Calculated properties

ωB97M-V//ωB97X-D3(BJ) gives the gas-phase dissociation NiCl2(py)⁺ → NiCl(py) + Cl⁺ (py: pyridine) (remark: not checked against measurements; a ground state's spin is unsure; spin-contaminated; an electronic state is unsure) a dissociation energy at 0 K of 6.81 eV.
r2SCAN predicts that beryllium at the aluminum position (Be<sub>Al</sub>) in α-aluminium oxide (most stable geometry for each charge state) (remark: the supercell may bias an open shell's anisotropy; not checked against measurements) has a lowest principal value of the elastic dipole (positive if it expands the crystal) (charge +1, Fermi level at the valence band top) of -4.1 eV, a middle principal value of the elastic dipole (positive if it expands the crystal) (charge +1, Fermi level at the valence band top) of -3.2 eV and a highest principal value of the elastic dipole (positive if it expands the crystal) (charge +1, Fermi level at the valence band top) of 11.9 eV.
LAK on r²SCAN geometries gives an O atom (bonded to 2 In, 1 Ga and 1 Zn; 3.23 Å from the defect) at an O vacancy (charge +2; the missing O was bonded to 1 In and 2 Zn; nearest metals In at 2.1 Å, Zn at 2.3 Å, Zn at 3.0 Å, Ga at 3.3 Å and Zn at 3.4 Å) in amorphous multicomponent oxide with In, Ga and Zn cations in a mole ratio of 1:3:6 (remark: such values missed their lab check; a learned potential made the glass) a quadrupole coupling C_Q of ¹⁷O of -3.64 MHz.
harmonic transition-state theory on RPBE//rev-vdW-DF2 predicts that the reaction HI* → H* + I* on Al/Ni-terminated NiAl(110) precovered with 10.7 O per nm² (in-plane cell area 0.94 nm²) (remark: the surface itself rearranges; any barrier to entering the layer is left out; the saddle is mainly another motion than the bond's breaking) has a log10 of the reaction probability per collision from the gas (300 °C, if the layer doesn't block it) of -4.4.
r²SCAN-D4//ωB97X-D3(BJ) gives the gas-phase reaction SiCl3(CH2CH2CH3) + cyclo[NHSiH2NHSiH2] → SiCl2(CH2CH2CH3)(cyclo[NSiH2NHSiH2]) + HCl (second reactant: a molecular model of a silazane ring of two Si; surface modeled: silicon nitride) (remark: not checked against measurements; a structure keeps a stray imaginary mode) a reaction enthalpy at 298 K of 1.9 kJ/mol.
r2SCAN gives an In atom (bonded to 6 O; 3.57 Å from the defect) at interstitial H (charge +1; as a hydroxyl; nearest metals In at 2.5 Å, In at 2.6 Å, In at 2.8 Å, Ga at 3.1 Å and In at 3.1 Å) in amorphous In-Ga-Zn oxide (In:Ga:Zn = 4:1:1) (remark: such values missed their lab check, which had only other elements; a learned potential made the glass) a quadrupole coupling C_Q of ¹¹⁵In of 121 MHz and a field-gradient asymmetry η of 0.80.
r²SCAN+rVV10 gives the reaction Si-O + HBr → Si-Br + H-O of one molecule with one Si-O bond in low-k organosilicate glass (SiCOH) with a 2:3 CH3:Si ratio (Si<sub>27</sub>C<sub>18</sub>O<sub>45</sub>H<sub>54</sub> supercell) (in the final state of the reaction at Si in 4-fold O coordination, cleaving a typical 1.61 Å bond to O that linked 2 Si at an angle of 145°) (remark: the glass is a bond-switching model) a Bader charge of the attacked Si of 3.14 e, a Bader charge of the leaving O of -1.50 e, a Bader charge of the molecule's Br of -0.70 e and a Bader charge of the transferred H of 0.67 e.
r²SCAN+rVV10 gives a short-circuited Au(111)/wurtzite ZnO(0001)/Au(111) capacitor (8-cation-plane slab, fcc Au epitaxially strained to the slab, atomically abrupt contacts, no domain walls) (remark: the same calculation in HSE06 missed its lab check; an electrode reconstructed; carriers spilled into the film in r2SCAN+rVV10, so barriers and fields reflect a pinned band edge, not the interface) an electron barrier (interface that the polarization points away from) of 0.56 eV, an electron barrier (interface that the polarization points toward) of -0.03 eV, a hole barrier (interface that the polarization points away from) of 0.64 eV and a hole barrier (interface that the polarization points toward) of 1.23 eV.
transition-state theory on r²SCAN+rVV10 gives the reaction O-H* + MoCl5 → O-MoCl4* + HCl at a full inhibitor layer of butylphosphonic acid (bound by BuPO3H2 + OH* → PC4H10O3* + H2O; 3.4 per nm²) on amorphous SiO<sub>2</sub> surface with an OH density of 4.1 nm⁻² (at a gas pressure of 10 Pa, in a 1.45 nm² simulation cell) (remark: not checked against measurements; a higher saddle may lie on the way; from a constrained structure, not a true saddle; one patch of a glass that a learned potential made; the slab has a lower form; with estimated vibrations) a log10 of the prefactor of the reaction from the adsorbed state in s⁻¹ (400 °C) of 12.2 and a log10 of the rate constant of the reaction from the adsorbed state in s⁻¹ (400 °C) of -9.0.
r²SCAN+rVV10 with PBEsol's Born charges and ε∞ predicts that a (100) superlattice of rutile TiO2 and SnO2 (2 and 2 cation planes in turn, stress-free, space group Pc, the ideal rutile cell's axes, single domain at 0 K and fixed strain) (remark: this method missed its lab check; the cell is polar, so this may be a frozen ferroelectric's response; undoped rutile TiO2 comes out much too soft) has a mean static permittivity of 34.7, a static permittivity normal to the layers of 20.8, a static permittivity along a of 20.8, a static permittivity along b of 31.5 and a static permittivity along c of 52.0.
rev-vdW-DF2 gives CHC(ads) on Al<sub>3</sub>Sc(111), mixed Al–Sc termination (in-plane cell area 1.16 nm²) (remark: not checked against measurements; lies above a mixture of thinner and denser layers in rev-vdW-DF2) a mean formation energy per adsorbate (3.4 per nm², against CH4(g) and H2(g)) of 3.15 eV.
r2SCAN gives an O atom (neighbours Ga at 1.86 Å (which has 3 O), Ga at 1.89 Å (4 O), Ga at 2.00 Å (4 O); 2.86 Å from the defect) at an O vacancy (charge +1; the missing O was bonded to 1 In and 2 Ga; nearest metals Ga at 1.5 Å, Ga at 2.1 Å, In at 2.2 Å, Ga at 3.4 Å and Ga at 3.4 Å) in amorphous In-Ga oxide (In:Ga = 1:2) (remark: a learned potential made the glass; this form is never the stable one in HSE06) a net s spin on the atom (in its PAW sphere) of 0.004 electrons and a net p spin on the atom (in its PAW sphere) of 0.077 electrons.
r²SCAN+rVV10 gives polar orthorhombic (Pca21) Hf0.5Zr0.5O2 with Ce on 6.25% of the cation sites ((001) film at -1% biaxial strain, one quasi-random Hf15Zr15Ce2O64 cell, single domain, axis 1 the long one and 3 along the polarization as counted from fluorite) (remark: not checked against measurements) a piezoelectric constant e33 of -1.30 C/m², a piezoelectric constant e31 of -1.16 C/m², a piezoelectric constant e32 of -1.65 C/m², a piezoelectric constant e15 of -0.10 C/m² and a piezoelectric constant e24 of 0.75 C/m².
PW6B95-D3(BJ)//ωB97X-D3(BJ) predicts that the gas-phase protolysis IrF6 + CH3OH → Ir(CH3O)F5 + HF (remark: the same calculation in ωB97M-V missed its lab check on transition metals' reaction enthalpies; strong spin-orbit coupling is left out) has a reaction enthalpy at 298 K of -69.4 kJ/mol.
r2SCAN gives As on O's site in monoclinic HfO2 (space group P21/c) (on the O site with 3 Hf neighbours at a mean 2.08 Å, net spin 1 μB at charge 0 and 0 μB at charge -1) (remark: one charge is never the lowest (negative U); this method missed its lab check) a transition level above valence band (0/-1) of 2.74 eV and a transition level below conduction band (0/-1) of 1.84 eV.
transition-state theory on RPBE with PBEsol's prefactor gives a single Cu atom adsorbed at an A-type, square-microfaceted step of Pt(111) (remark: the same calculation in r2SCAN+rVV10 missed its lab check on barriers) a rate per path of descending the step by a hop (25 °C) of 3.9e+08 s⁻¹, a rate per path of descending the step by a hop (100 °C) of 2.3e+09 s⁻¹, a rate per path of descending the step by a hop (250 °C) of 1.7e+10 s⁻¹ and a rate per path of descending the step by a hop (400 °C) of 5.1e+10 s⁻¹.